First-principles data

transition-state theory on rev-vdW-DF2//r²SCAN+rVV10 predicts that the reaction Hf(MeCp)2Me(OMe) → Hf(MeCp)2(OMe)* + Me* (Hf(MeCp)2Me(OMe) = methoxo(methyl)bis(methylcyclopentadienyl)hafnium) at a full inhibitor layer of 3-hexyne (bound by hexyne → C6H9* + ½ H2; 3.2 per nm²), less one molecule per cell, on bare Ru(0001) (1.57 nm² cell, gas at 10 Pa) (remark: not checked against measurements; a product has no bond to the surface, and might desorb; an unconfirmed saddle; the product can fall back, so it assumes a further step that takes 1 s; with estimated vibrations) has a log10 of net reaction events per site per second at 150 °C, disregarding competing reactions of -19.4, a log10 of net reaction events per site per second at 250 °C, disregarding competing reactions of -19.0 and a log10 of net reaction events per site per second at 350 °C, disregarding competing reactions of -18.8. transition-state theory on rev-vdW-DF2//r²SCAN+rVV10 gives the reaction O-H* + SiH3Me → O-SiH2Me* + H2 (SiH3Me = methylsilane) on amorphous SiO2 with 4.1 OH/nm² (1.45 nm² slab cell, gas phase at 10 Pa) (remark: this method missed its lab check on sticking probabilities; one patch of a glass that a learned potential made; the slab has a lower form) a log10 of net reaction events per site per second at 150 °C, disregarding competing reactions of -11.1, a log10 of net reaction events per site per second at 250 °C, disregarding competing reactions of -8.9, a log10 of net reaction events per site per second at 350 °C, disregarding competing reactions of -7.5 and a log10 of net reaction events per site per second at 450 °C, disregarding competing reactions of -6.4. transition-state theory on optB88-vdW//r²SCAN+rVV10 predicts that the reaction O-H* + HfCp2Me2 → O-Hf(C5H5)2Me* + CH4 (HfCp2Me2 = bis(cyclopentadienyl)dimethylhafnium) at a full inhibitor layer of trimethoxy(propyl)silane (bound by Si(nPr)(OMe)3 + H* → SiC5H13O2* + CH4O; 2.5 per nm²), less one molecule per cell, on amorphous HfO2 with 6.7 OH per nm² (1.19 nm² cell, gas at 10 Pa) (remark: not checked against measurements; one patch of a glass that a learned potential made; with estimated vibrations) has a log10 of net reaction events per site per second at 150 °C, disregarding competing reactions of -4.6, a log10 of net reaction events per site per second at 250 °C, disregarding competing reactions of -3.8 and a log10 of net reaction events per site per second at 350 °C, disregarding competing reactions of -3.6. transition-state theory on rev-vdW-DF2//r²SCAN+rVV10 gives the reaction HfCp(OMe)3 → Hf(C5H5)(OMe)2* + OMe* (HfCp(OMe)3 = (cyclopentadienyl)trimethoxohafnium) at a full inhibitor layer of acetylacetone (enol) (bound by Hacac → C5H7O2* + ½ H2; 2.7 per nm²) on bare W(110) (1.48 nm² cell, gas at 10 Pa) (remark: not checked against measurements; the product can fall back, so it assumes a further step that takes 1 s; with estimated vibrations) a log10 of net reaction events per site per second at 150 °C, disregarding competing reactions of -30.6, a log10 of net reaction events per site per second at 250 °C, disregarding competing reactions of -26.5 and a log10 of net reaction events per site per second at 350 °C, disregarding competing reactions of -25.1. transition-state theory on rev-vdW-DF2//r²SCAN+rVV10 gives the reaction [C5H7O2]* + Mo(NMe2)4 → NMe2* + [C5H7O2]Mo(NMe2)3 (Mo(NMe2)4 = tetrakis(dimethylamido)molybdenum) at a full inhibitor layer of acetylacetone (enol) (bound by Hacac + NH2* → C5H7O2* + NH3; 3.4 per nm²) on amorphous Si3N4 with 4.3 NH2 and 4.3 NH per nm² (1.16 nm² cell, gas at 10 Pa) (remark: not checked against measurements; from a constrained structure, not a true saddle; its edge-sharing tetrahedra may be unusually reactive; one patch of a glass that a learned potential made; the final products' energy is unknown; the slab has a lower form; with estimated vibrations) a log10 of net reaction events per site per second at 150 °C, disregarding competing reactions of -58.3, a log10 of net reaction events per site per second at 250 °C, disregarding competing reactions of -47.7 and a log10 of net reaction events per site per second at 350 °C, disregarding competing reactions of -40.5.